Task: estimate the VASP (PBEsol with hybrid band edges) result for zinc-doped GaP with a dopant concentration of 10^17.7 cm⁻³, annealed at 475 °C after growth at 475 °C, an anion share of 0.55 and a hydrogen partial pressure of 10^−1 bar.
Answer: log10 of the p-type carrier density in 1/cm³ 17.60 and μ − μ_sat -0.0812 eV